Relaxed structures from a DFT study of one In atom on free-standing pristine monolayer 1H-WSe2, at 6% biaxial tension

They can include metastable forms and reference structures, such as a clean host or a free molecule. Learned potentials proposed many of the starting structures, and made any amorphous part.

A slab (InSe54W27, net moment 1 μB), relaxed in r2SCAN+rVV10:
82
Lattice="15.7371 9.0858 0 -15.7371 9.0858 0 0 0 17" pbc="T T F"
Se 1.759 1.018 5.83
Se -7 4.041 5.827
Se -3.503 4.036 5.832
Se 0.007 4.04 5.828
Se 3.502 4.043 5.826
Se 6.998 4.042 5.826
Se -12.238 7.074 5.831
Se -8.743 7.067 5.822
Se -5.248 7.064 5.822
Se -1.748 7.059 5.827
Se 1.749 7.068 5.823
Se 5.243 7.07 5.823
Se 8.736 7.072 5.828
Se -10.486 10.099 5.825
Se -6.995 10.093 5.821
Se -3.499 10.087 5.825
Se -0.002 10.09 5.826
Se 3.494 10.096 5.822
Se 6.988 10.1 5.826
Se 10.48 10.101 5.83
Se -5.245 13.117 5.829
Se -1.75 13.11 5.829
Se 1.744 13.119 5.828
Se 5.239 13.128 5.826
Se -1.748 1.009 5.862
Se 12.237 7.066 5.861
Se -0.001 16.152 5.861
W 0.029 2.033 7.434
W 3.509 2.026 7.429
W -1.746 5.043 7.428
W -8.747 5.051 7.423
W -5.253 5.052 7.427
W 1.753 5.054 7.425
W 5.249 5.054 7.424
W 8.743 5.051 7.426
W -13.968 8.098 7.435
W -10.483 8.08 7.424
W -6.994 8.076 7.421
W -3.5 8.069 7.423
W 0.001 8.073 7.424
W 3.495 8.078 7.422
W 6.986 8.08 7.425
W 10.463 8.095 7.434
W -8.738 11.106 7.422
W -5.25 11.095 7.424
W -1.751 11.09 7.429
W 1.748 11.099 7.426
W 5.24 11.107 7.423
W 8.731 11.112 7.43
W 12.211 11.113 7.435
W -3.494 14.101 7.433
W -0.005 14.101 7.435
W 3.492 14.135 7.427
W 13.988 8.075 7.459
Se 1.772 1.025 9.037
Se -1.747 1.053 9.024
Se -7.003 4.046 9.025
Se -3.507 4.049 9.027
Se 3.505 4.047 9.024
Se 6.995 4.04 9.021
Se 0.011 4.053 9.028
Se 12.198 7.042 9.022
Se -12.224 7.071 9.025
Se -8.739 7.068 9.022
Se -5.249 7.069 9.023
Se -1.748 7.063 9.022
Se 1.751 7.071 9.023
Se 5.241 7.07 9.023
Se 8.723 7.069 9.027
Se -10.48 10.099 9.023
Se -6.996 10.091 9.022
Se -3.502 10.082 9.023
Se 0.001 10.085 9.025
Se 3.496 10.094 9.023
Se 6.982 10.101 9.025
Se 10.466 10.107 9.037
Se -5.254 13.107 9.025
Se -1.751 13.095 9.036
Se 1.753 13.11 9.028
Se 5.242 13.126 9.022
Se 0.038 16.129 9.025
In 13.978 8.075 11.179

A slab (InSe54W27, net moment 1 μB), relaxed in r2SCAN+rVV10:
82
Lattice="15.7371 9.0858 0 -15.7371 9.0858 0 0 0 17" pbc="T T F"
Se -1.761 1.017 5.806
Se 1.759 1.017 5.806
Se -7.004 4.044 5.789
Se -3.511 4.045 5.789
Se -0.001 4.042 5.789
Se 3.508 4.045 5.789
Se 7.002 4.044 5.789
Se -12.238 7.065 5.792
Se -8.746 7.072 5.788
Se -5.252 7.07 5.786
Se -1.752 7.062 5.789
Se 1.75 7.062 5.789
Se 5.249 7.069 5.786
Se 8.744 7.071 5.788
Se 12.235 7.065 5.792
Se -10.48 10.103 5.789
Se -6.991 10.098 5.787
Se -3.499 10.09 5.787
Se -0.001 10.085 5.788
Se 3.496 10.09 5.787
Se 6.989 10.098 5.787
Se 10.478 10.103 5.788
Se -5.241 13.124 5.79
Se -1.749 13.109 5.788
Se 1.746 13.109 5.787
Se 5.239 13.124 5.789
Se -0.001 16.139 5.807
W -3.528 2.036 7.39
W -0.001 2.037 7.39
W 3.526 2.036 7.39
W -1.755 5.046 7.389
W 1.752 5.046 7.389
W -8.751 5.053 7.387
W -5.257 5.056 7.389
W 5.255 5.056 7.388
W 8.748 5.053 7.387
W -13.977 8.07 7.39
W -10.489 8.082 7.389
W -6.996 8.08 7.387
W -3.502 8.073 7.386
W -0.001 8.069 7.387
W 3.499 8.073 7.386
W 6.994 8.08 7.386
W 10.486 8.082 7.389
W 13.974 8.07 7.39
W -8.734 11.111 7.389
W -5.243 11.103 7.387
W -1.751 11.093 7.389
W 1.748 11.093 7.388
W 5.241 11.103 7.386
W 8.731 11.111 7.388
W -3.492 14.127 7.389
W -0.001 14.096 7.39
W 3.489 14.127 7.389
Se -1.763 1.018 8.973
Se 1.76 1.019 8.973
Se -7.006 4.045 8.986
Se -0.001 4.049 8.991
Se 7.003 4.045 8.987
Se -3.514 4.052 8.987
Se 3.511 4.052 8.987
Se -12.232 7.062 8.989
Se -8.744 7.071 8.986
Se -5.252 7.072 8.987
Se -1.753 7.065 8.985
Se 1.75 7.065 8.985
Se 5.249 7.072 8.987
Se 8.741 7.071 8.986
Se 12.229 7.062 8.989
Se -10.473 10.102 8.988
Se -6.989 10.098 8.986
Se -3.5 10.088 8.986
Se -0.001 10.083 8.987
Se 3.498 10.088 8.986
Se 6.987 10.098 8.986
Se 10.47 10.102 8.988
Se -5.243 13.122 8.985
Se -1.753 13.103 8.989
Se 1.751 13.103 8.989
Se 5.24 13.122 8.985
Se -0.001 16.136 8.972
In -0.001 18.168 11.214

A slab (InSe54W27, net moment 1 μB), relaxed in r2SCAN+rVV10:
82
Lattice="15.7371 9.0858 0 -15.7371 9.0858 0 0 0 17" pbc="T T F"
Se -1.731 1.013 5.808
Se -7.002 4.042 5.789
Se -3.493 4.038 5.793
Se 0.018 4.041 5.788
Se 3.511 4.04 5.789
Se -12.238 7.068 5.79
Se -8.743 7.066 5.787
Se -5.244 7.059 5.788
Se -1.741 7.058 5.79
Se 1.758 7.066 5.787
Se 5.253 7.068 5.789
Se 8.744 7.061 5.79
Se -13.971 10.1 5.788
Se -10.481 10.094 5.787
Se -6.989 10.086 5.786
Se -3.493 10.081 5.789
Se 0.005 10.086 5.787
Se 3.497 10.094 5.786
Se 6.987 10.099 5.789
Se 10.484 10.098 5.806
Se -8.733 13.121 5.789
Se -5.24 13.106 5.789
Se -1.744 13.106 5.789
Se 1.748 13.12 5.788
Se 5.241 13.125 5.789
Se -3.493 16.135 5.806
Se 0.008 16.147 5.793
W -3.493 2.03 7.391
W 0.038 2.034 7.39
W -5.248 5.045 7.39
W -1.735 5.041 7.39
W 5.256 5.048 7.387
W -8.749 5.05 7.389
W 1.763 5.051 7.389
W -13.982 8.082 7.39
W -10.487 8.077 7.386
W -6.992 8.07 7.387
W -3.494 8.065 7.387
W 0.008 8.071 7.387
W 3.503 8.077 7.387
W 6.998 8.078 7.389
W 10.481 8.064 7.391
W -12.224 11.106 7.389
W -8.734 11.1 7.386
W -5.243 11.089 7.389
W -1.744 11.089 7.389
W 1.75 11.1 7.387
W 5.239 11.106 7.389
W 8.718 11.119 7.39
W -6.986 14.127 7.389
W -3.492 14.096 7.39
W 0.002 14.123 7.39
W 3.495 14.133 7.387
W -1.731 17.15 7.391
Se -1.729 1.015 8.972
Se -7.005 4.049 8.989
Se -3.492 4.045 8.989
Se 0.022 4.048 8.99
Se 3.513 4.041 8.987
Se -12.235 7.068 8.985
Se -8.743 7.068 8.986
Se -5.245 7.062 8.986
Se -1.74 7.061 8.985
Se 1.759 7.069 8.986
Se 5.251 7.067 8.985
Se 8.738 7.058 8.991
Se -13.963 10.1 8.99
Se -10.479 10.094 8.986
Se -6.991 10.085 8.987
Se -3.493 10.08 8.987
Se 0.006 10.085 8.986
Se 3.495 10.094 8.987
Se 6.98 10.098 8.988
Se 10.482 10.099 8.974
Se -8.735 13.119 8.985
Se -5.245 13.1 8.988
Se -1.739 13.1 8.988
Se 1.75 13.118 8.986
Se 5.24 13.126 8.987
Se -3.494 16.133 8.974
Se 0.014 16.143 8.989
In 12.252 9.085 11.214

A slab (InSe54W27, net moment 1 μB), relaxed in r2SCAN+rVV10:
82
Lattice="15.7371 9.0858 0 -15.7371 9.0858 0 0 0 17" pbc="T T F"
Se -3.527 4.03 5.83
Se -0.036 4.034 5.833
Se 6.986 4.034 5.833
Se -8.77 7.048 5.832
Se -5.275 7.059 5.829
Se -1.779 7.057 5.83
Se 1.718 7.055 5.831
Se 5.231 7.054 5.834
Se 8.729 7.06 5.829
Se 12.225 7.059 5.829
Se -7.013 10.09 5.831
Se -3.519 10.085 5.825
Se -0.025 10.082 5.825
Se 3.474 10.074 5.829
Se 6.974 10.082 5.825
Se 10.469 10.086 5.825
Se 13.963 10.09 5.834
Se -5.261 13.117 5.828
Se -1.769 13.11 5.825
Se 1.726 13.102 5.828
Se 5.223 13.102 5.828
Se 8.719 13.11 5.825
Se -0.019 16.133 5.831
Se 3.473 16.124 5.832
Se 1.727 0.996 5.867
Se 3.475 4.026 5.867
Se -10.514 10.084 5.866
W -0.046 2.028 7.438
W -5.275 5.038 7.427
W -1.784 5.042 7.434
W 1.696 5.049 7.438
W 5.254 5.046 7.438
W 8.734 5.045 7.432
W -10.521 8.032 7.437
W -7.02 8.069 7.429
W -3.525 8.069 7.426
W -0.029 8.069 7.429
W 3.472 8.058 7.43
W 6.98 8.07 7.428
W 10.475 8.07 7.426
W -8.738 11.113 7.437
W -5.261 11.097 7.427
W -1.771 11.093 7.424
W 1.724 11.086 7.426
W 5.225 11.085 7.426
W 8.72 11.093 7.425
W 12.208 11.097 7.429
W -3.513 14.123 7.426
W -0.023 14.113 7.428
W 3.475 14.105 7.431
W 6.972 14.111 7.427
W 1.73 17.115 7.438
W -1.765 17.15 7.43
W 3.475 2.007 7.464
Se 1.684 0.973 9.026
Se -3.534 4.03 9.029
Se -0.046 4.041 9.04
Se 7 4.041 9.039
Se 3.474 4.074 9.027
Se -8.76 7.038 9.027
Se -5.273 7.058 9.025
Se -1.782 7.064 9.028
Se 1.714 7.068 9.031
Se 5.235 7.068 9.029
Se 8.731 7.064 9.027
Se 12.222 7.057 9.025
Se -10.472 10.06 9.027
Se -6.999 10.087 9.03
Se -3.516 10.086 9.025
Se -0.026 10.085 9.026
Se 3.474 10.078 9.024
Se 6.975 10.085 9.026
Se 10.465 10.086 9.027
Se 13.95 10.086 9.029
Se -5.255 13.117 9.027
Se -1.771 13.108 9.026
Se 1.724 13.098 9.027
Se 5.226 13.097 9.027
Se 8.719 13.108 9.026
Se -0.029 16.122 9.031
Se 3.474 16.108 9.039
In 3.473 2.006 11.175

A slab (InSe54W27, net moment 1 μB), relaxed in r2SCAN+rVV10:
82
Lattice="15.7371 9.0858 0 -15.7371 9.0858 0 0 0 17" pbc="T T F"
Se 3.482 4.271 5.904
Se -8.55 6.938 5.904
Se 1.767 1.239 5.982
Se -3.472 4.007 5.995
Se -0.025 4.146 5.975
Se -12.033 6.97 5.982
Se -5.207 7.029 5.983
Se 8.693 7.024 5.983
Se -1.762 7.104 5.979
Se 5.232 7.121 5.983
Se 1.716 7.162 5.984
Se -10.639 10.01 6.028
Se 10.509 10.046 5.998
Se 14 10.034 6.041
Se -7.058 10.066 5.988
Se -3.56 10.074 5.983
Se -0.035 10.137 5.999
Se 3.482 10.134 5.995
Se 7.02 10.067 5.979
Se 5.327 13.049 5.975
Se 8.808 13.049 5.984
Se -8.8 13.084 5.988
Se -5.322 13.081 5.998
Se -1.852 13.068 6.016
Se 1.7 13.165 6.042
Se -3.598 16.092 6.016
Se -0.107 16.091 6.226
W -0.058 2.173 7.593
W 3.447 2.421 7.582
W -5.21 5.007 7.589
W 8.668 5.011 7.593
W -1.76 5.103 7.591
W 5.221 5.105 7.586
W 1.74 5.158 7.587
W -10.17 7.832 7.582
W -6.958 8.027 7.586
W 10.412 8.025 7.605
W -3.506 8.071 7.588
W -0.035 8.127 7.592
W 3.479 8.128 7.589
W 6.985 8.072 7.588
W -12.572 8.895 7.576
W 8.77 11.05 7.592
W -8.825 11.058 7.585
W -5.316 11.06 7.593
W -1.835 11.063 7.604
W 1.725 11.127 7.607
W 5.287 11.069 7.591
W 12.247 11.073 7.607
W 3.601 14.008 7.592
W -3.601 14.074 7.621
W 7.085 14.072 7.587
W 13.832 7.99 7.664
W -0.154 14.043 7.664
Se -10.641 10.009 9.137
Se 1.758 1.243 9.184
Se -3.476 4.022 9.195
Se -0.022 4.155 9.205
Se -12.034 6.959 9.183
Se -5.21 7.031 9.19
Se 8.675 7.022 9.204
Se 12.073 6.996 9.239
Se -1.764 7.104 9.2
Se 5.232 7.117 9.19
Se 1.719 7.158 9.194
Se -7.064 10.062 9.187
Se -3.571 10.06 9.204
Se -0.037 10.121 9.202
Se 3.494 10.122 9.195
Se 7.018 10.064 9.201
Se 10.495 10.052 9.203
Se 13.995 10.078 9.202
Se -1.894 13.016 9.239
Se 5.336 13.048 9.204
Se -8.807 13.081 9.187
Se -5.345 13.067 9.205
Se 1.736 13.139 9.201
Se 8.806 13.054 9.194
Se 3.482 4.272 9.264
Se -8.549 6.939 9.264
Se -0.381 15.933 9.398
In 1.533 17.038 11.096

A slab (InSe54W27, net moment 1 μB), relaxed in r2SCAN+rVV10:
82
Lattice="15.7371 9.0858 0 -15.7371 9.0858 0 0 0 17" pbc="T T F"
Se 3.495 4.337 6.813
Se -8.476 6.923 6.819
Se -0.535 15.891 6.79
Se 1.827 1.312 6.905
Se -3.46 3.995 6.895
Se 6.934 4.022 6.893
Se 0.001 4.155 6.884
Se -11.863 7.001 6.871
Se -5.174 7.003 6.888
Se 8.64 7.038 6.886
Se 11.992 6.967 6.875
Se -1.749 7.08 6.885
Se 1.719 7.183 6.885
Se 5.224 7.157 6.888
Se -3.58 10.027 6.882
Se 14.011 10.038 6.935
Se -10.576 10.07 6.928
Se -7.041 10.055 6.893
Se -0.053 10.112 6.895
Se 3.482 10.145 6.899
Se 7.005 10.096 6.883
Se 10.494 10.052 6.895
Se -1.943 12.968 6.876
Se 8.822 13.043 6.888
Se -5.369 13.054 6.892
Se 1.706 13.112 6.91
Se 5.318 13.08 6.891
W -0.014 2.186 8.499
W 3.497 2.5 8.499
W -8.62 4.98 8.498
W -5.19 4.989 8.498
W 8.649 5.02 8.498
W -1.749 5.083 8.498
W 1.753 5.201 8.498
W 5.232 5.154 8.498
W -10.065 7.873 8.498
W 13.685 7.94 8.5
W -6.9 8.015 8.498
W -3.49 8.041 8.498
W 10.361 8.029 8.498
W -0.034 8.12 8.498
W 3.473 8.149 8.498
W 6.961 8.108 8.498
W -12.438 8.986 8.5
W -5.319 11.041 8.498
W -1.868 11.018 8.499
W -8.782 11.088 8.498
W 1.706 11.118 8.498
W 5.278 11.096 8.498
W 8.766 11.054 8.498
W 12.251 11.063 8.499
W -0.241 13.922 8.499
W -3.655 14.04 8.499
W 3.576 14.04 8.499
In 1.345 16.327 8.5
Se 1.827 1.313 10.094
Se -3.46 3.995 10.102
Se 6.934 4.022 10.103
Se 0.001 4.156 10.113
Se -11.863 7.001 10.127
Se -5.174 7.003 10.109
Se 8.64 7.038 10.111
Se 11.991 6.966 10.123
Se -1.749 7.08 10.111
Se 1.719 7.183 10.111
Se 5.224 7.157 10.108
Se -3.58 10.027 10.115
Se 14.01 10.039 10.064
Se -10.575 10.07 10.069
Se -7.041 10.055 10.102
Se -0.052 10.112 10.102
Se 3.482 10.144 10.098
Se 7.005 10.095 10.113
Se 10.494 10.052 10.102
Se -1.944 12.967 10.122
Se 8.822 13.043 10.108
Se -5.37 13.053 10.105
Se 1.706 13.111 10.088
Se 5.319 13.079 10.106
Se 3.495 4.338 10.184
Se -8.476 6.923 10.177
Se -0.536 15.892 10.21

A slab (InSe54W27, net moment 1 μB), relaxed in r2SCAN+rVV10:
82
Lattice="15.7371 9.0858 0 -15.7371 9.0858 0 0 0 17" pbc="T T F"
Se -1.748 7.366 6.815
Se -13.455 9.835 6.789
Se 10.222 9.95 6.822
Se -3.416 4.014 6.93
Se 3.473 3.981 6.936
Se -0.081 4.341 6.906
Se -8.621 6.996 6.894
Se 5.206 7.023 6.897
Se 8.661 6.986 6.891
Se 12.166 7.023 6.893
Se -5.187 7.051 6.896
Se 1.745 7.184 6.886
Se -10.245 9.995 6.876
Se 6.92 10.031 6.89
Se 13.609 10.03 6.873
Se -6.893 10.067 6.888
Se 3.495 10.109 6.888
Se -3.477 10.185 6.891
Se 0.027 10.212 6.887
Se -8.748 13.081 6.897
Se -5.259 13.124 6.886
Se 1.799 13.141 6.898
Se 5.326 13.056 6.884
Se 8.787 13.083 6.896
Se -1.736 13.174 6.901
Se 3.69 15.996 6.877
Se 0.041 16.141 6.911
In 0.403 1.188 8.499
W -1.554 2.929 8.501
W -5.208 5.031 8.501
W 5.233 5.005 8.501
W 1.76 5.215 8.501
W -1.751 5.529 8.501
W -10.335 7.983 8.501
W -6.902 8.048 8.501
W 6.936 8.017 8.501
W 10.367 8.008 8.501
W 3.495 8.111 8.501
W -3.485 8.183 8.501
W -0.007 8.23 8.501
W 11.81 10.902 8.501
W -11.938 10.968 8.5
W 8.647 11.043 8.501
W -8.615 11.057 8.501
W -5.214 11.136 8.501
W 1.78 11.149 8.501
W 5.236 11.07 8.501
W -1.727 11.178 8.501
W 3.614 14.047 8.501
W -7.02 14.082 8.501
W -3.532 14.125 8.501
W 0.04 14.148 8.501
W 7.065 14.069 8.501
W 1.987 16.952 8.5
W -1.829 17.069 8.5
Se -3.416 4.014 10.072
Se 3.473 3.981 10.065
Se -0.081 4.341 10.095
Se -8.621 6.996 10.107
Se 5.206 7.023 10.104
Se 8.661 6.986 10.111
Se 12.166 7.023 10.108
Se -5.187 7.051 10.106
Se 1.745 7.184 10.115
Se -10.245 9.995 10.125
Se 6.92 10.031 10.111
Se 13.609 10.03 10.128
Se -6.894 10.067 10.113
Se 3.495 10.109 10.114
Se -3.477 10.185 10.111
Se 0.027 10.212 10.114
Se -8.748 13.081 10.105
Se -5.258 13.124 10.116
Se 1.799 13.141 10.104
Se 5.326 13.056 10.117
Se 8.787 13.083 10.105
Se -1.736 13.174 10.1
Se 3.69 15.997 10.124
Se 0.041 16.141 10.09
Se -1.748 7.366 10.186
Se -13.456 9.835 10.211
Se 10.222 9.95 10.179

A slab (InSe54W27, net moment 1 μB), relaxed in r2SCAN+rVV10:
82
Lattice="15.7371 9.0858 0 -15.7371 9.0858 0 0 0 17" pbc="T T F"
Se -13.509 9.891 6.347
Se -3.643 4.019 6.431
Se -1.758 7.288 6.42
Se 13.598 9.928 6.357
Se -8.683 7.009 6.53
Se 8.687 7.024 6.542
Se -5.251 7.063 6.516
Se -10.303 10.021 6.521
Se 6.943 10.047 6.54
Se 10.324 10.027 6.483
Se -6.942 10.073 6.531
Se 0.015 10.13 6.55
Se -3.504 10.174 6.501
Se -5.277 13.113 6.526
Se -1.759 13.126 6.522
Se 1.773 13.097 6.533
Se 5.286 13.064 6.531
Se 8.734 13.109 6.534
Se 3.636 16.012 6.495
Se -3.579 16.064 6.496
Se 0.022 16.078 6.482
Se 5.21 7.038 6.582
Se 3.491 10.088 6.555
Se -8.76 13.103 6.571
Se 3.444 4.023 6.684
Se 1.752 7.05 6.671
Se -0.058 4.17 6.912
In 0.11 1.17 7.739
W -2.06 5.297 7.966
W -5.233 5.027 8.122
W -10.401 8.002 8.133
W 10.438 8.039 8.121
W -6.962 8.054 8.134
W -3.523 8.169 8.086
W -11.992 11.004 8.147
W -5.234 11.116 8.135
W -1.756 11.137 8.13
W 8.68 11.07 8.129
W 12.025 11.063 8.071
W -3.534 14.103 8.129
W 0.008 14.116 8.114
W 3.56 14.063 8.134
W 7.014 14.09 8.145
W -1.823 17.047 8.066
W 1.899 16.984 8.069
W 5.25 5.029 8.201
W 6.963 8.046 8.161
W -0.028 8.144 8.169
W 3.508 8.12 8.194
W -8.654 11.057 8.154
W 1.758 11.116 8.153
W 5.242 11.082 8.154
W -7.002 14.105 8.151
W 1.766 5.13 8.408
W -0.879 3.342 9.132
Se -8.683 7.014 9.746
Se 8.723 7.035 9.747
Se -5.213 7.067 9.712
Se -1.83 7.153 9.695
Se -13.69 9.933 9.685
Se 10.375 10.045 9.727
Se -3.495 10.135 9.734
Se 13.747 10.105 9.7
Se -1.751 13.14 9.727
Se 1.757 13.129 9.736
Se 8.762 13.097 9.736
Se -3.533 16.113 9.719
Se 0.024 16.137 9.676
Se 3.587 16.052 9.732
Se 3.61 3.925 9.807
Se -3.456 3.955 9.77
Se 5.242 7.06 9.79
Se 1.755 7.245 9.828
Se -10.321 9.996 9.771
Se -6.927 10.062 9.753
Se 3.499 10.134 9.779
Se 6.968 10.065 9.758
Se -0.019 10.155 9.754
Se -8.711 13.088 9.764
Se -5.255 13.111 9.752
Se 5.279 13.082 9.759
Se 0.548 4.381 10.653

A slab (InSe54W27, net moment 1 μB), relaxed in r2SCAN+rVV10:
82
Lattice="15.7371 9.0858 0 -15.7371 9.0858 0 0 0 17" pbc="T T F"
Se -1.737 7.295 5.906
Se 10.295 9.964 5.906
Se -3.351 3.95 6.029
Se -6.933 4.005 5.99
Se 3.485 3.973 6.039
Se -0.021 4.263 5.981
Se -12.139 7.007 6.016
Se -8.667 7.019 5.998
Se -5.189 7.024 5.989
Se 5.218 7.033 5.995
Se 8.676 6.99 5.985
Se 1.771 7.172 5.975
Se -10.39 10.031 6.014
Se -6.944 10.049 5.983
Se 13.777 9.996 5.982
Se -3.484 10.146 5.985
Se 3.507 10.13 5.981
Se 6.952 10.054 5.985
Se 0.03 10.187 5.987
Se -8.761 13.071 5.998
Se -5.272 13.093 5.98
Se 5.306 13.099 5.985
Se -1.735 13.16 5.998
Se 1.782 13.162 6.001
Se -3.579 16.076 5.977
Se 0.047 16.191 6.042
Se -13.879 10.03 6.22
W -1.419 2.834 7.577
W -5.165 4.998 7.587
W 5.238 5.013 7.605
W 1.805 5.198 7.591
W -1.7 5.445 7.584
W -10.388 8.014 7.62
W -6.921 8.036 7.594
W 6.956 8.032 7.59
W 10.399 8.013 7.589
W -3.474 8.13 7.588
W 3.506 8.127 7.592
W 0.006 8.182 7.589
W 11.915 10.857 7.584
W -8.663 11.05 7.603
W -5.237 11.099 7.589
W 5.252 11.096 7.59
W 8.704 11.051 7.588
W -1.732 11.154 7.592
W 1.781 11.153 7.595
W -7.022 14.075 7.593
W -3.54 14.095 7.593
W 3.582 14.088 7.606
W 7.062 14.085 7.594
W 0.022 14.155 7.609
W -1.852 17.035 7.594
W -12.084 11.013 7.659
W 1.901 17.069 7.663
Se -3.349 3.948 9.138
Se -6.927 4.002 9.188
Se 3.49 4.016 9.198
Se -0.009 4.266 9.182
Se -8.645 7.007 9.206
Se -5.184 7.021 9.188
Se 5.223 7.047 9.195
Se 8.678 6.993 9.195
Se 1.768 7.179 9.205
Se -10.326 10.022 9.237
Se -6.928 10.048 9.204
Se 13.779 9.986 9.186
Se -3.485 10.143 9.192
Se 3.511 10.128 9.202
Se 6.955 10.055 9.192
Se 0.028 10.182 9.196
Se -8.748 13.077 9.202
Se -5.271 13.091 9.202
Se -1.747 13.149 9.197
Se 1.784 13.148 9.205
Se 5.317 13.085 9.206
Se 3.641 16.043 9.239
Se -3.588 16.075 9.205
Se 0.011 16.167 9.203
Se -1.737 7.295 9.265
Se 10.295 9.963 9.266
Se -13.607 9.876 9.394
In 0.223 1.895 11.094
